First-principles data

At the r2SCAN+rVV10 level, the etch step Cl(g) → Cl (on the site's own Si), with the surface's Si-Si and Si-Si (the named bond) parted (the first reaction of Cl• near the Si-Si back bond of (*Si)2SiCl2; once the site has reacted with 1 Cl2) on Si(111), with one Cl on each top Si atom (1.15 nm² cell) (remark: an adsorbed atom starts beneath the surface; includes the strain of a crowded layer) shows a r(Si-Cl) at the TS, bond formed of 2.76 Å and an ω_imag at the TS, lower bound on its absolute value of 210 cm^-1.